DFT results

## ordered Si0.5Ge0.5 in Cm, pressure: 3 GPa
HSE06 hybrid DFT results
calculated energy band gap: 0.96 eV
lab value: Si0.5Ge0.5 (alloy, amorphous): optical gap = 1.43 eV (film, hydrogenated a-Si,Ge:H, about 50 at.% Ge, magnetron sputtered, Tauc plot)

## ZrVO4 in Pc
r2SCAN+rVV10 results
calculated energy band gap: 0.41 eV

## Hf2PdCu in P4/mmm
r2SCAN meta-GGA results
calculated energy band gap: 0.00 eV

## In6Sb3Te2Se in C2/m, same cell size and shape as Y6Sb3Te2Se
DFT (PBEsol) results
calculated energy band gap: 0.00 eV

## CsLi2P in R-3m, same cell size and shape as CsLi2As
GW (G₀W₀@r2SCAN) results
calculated energy band gap: 1.81 eV

## Ag2CdO4 in I41/a
GW (G₀W₀@r2SCAN) results
calculated energy band gap: 1.82 eV

## BaSb2O6 in P-31m
DD-RSH-CAM results
calculated energy band gap: 6.58 eV

## Cd4SSe2Te in R3m
HSE06 hybrid DFT results
calculated energy band gap: 0.84 eV

## Ta3NbPt in Cm
r2SCAN meta-GGA results
calculated energy band gap: 0.00 eV

## In2SSe2 in Cm
HSE06 hybrid DFT results
calculated energy band gap: 1.80 eV

## RbKAuSb in P2_1/m
HSE06 hybrid DFT results
calculated energy band gap: 1.46 eV

## Mg4GaNbO8 in F-43m
TASK results
calculated energy band gap: 4.35 eV

## KY2BiO6 in R3, pressure: 8 GPa
DFT-LDA results
calculated energy band gap: 1.95 eV

## anatase-type SnO2 in I4_1/amd
HSE06 hybrid DFT results
calculated energy band gap: 3.34 eV
lab value: SnO2 (phase not stated): band gap = 3.6 eV (bulk, approximate)

## RhIrCu6 in P4/mmm
r2SCAN meta-GGA results
calculated energy band gap: 0.00 eV

## ordered Sc0.5Al0.5N in R3m, pressure: 3 GPa
HSE06 hybrid DFT results
calculated energy band gap: 4.19 eV

## AuGaSTe in Cc
HSE06 hybrid DFT results
calculated energy band gap: 2.45 eV

## KSeO2F in P2_1/m, +1.6% uniaxial strain parallel to [100]
GLLB-SC results
calculated energy band gap: 6.08 eV

## P2Se in P2_1/m
r2SCAN+rVV10 results
calculated energy band gap: 0.30 eV

## YAgZrS4 in Imma
DFT (PBEsol) results
calculated energy band gap: 0.39 eV

## T′-phase La2CuO4, biaxially strained by -0.75% in the (100) plane
PBEsol+DMFT results
calculated energy band gap: 0.00 eV

## RbTaF3 in Pm-3m, biaxially strained by -2.25% in the (001) plane
HSE06 hybrid DFT results
calculated energy band gap: 0.00 eV

## Sc4HfTiIr6 in C2/m, biaxially strained by -1% in the (100) plane
HSE06 hybrid DFT results
calculated energy band gap: 0.00 eV

## Ag5Y in P4/mmm, same cell size and shape as Mg5Y
optB88-vdW results
calculated energy band gap: 0.00 eV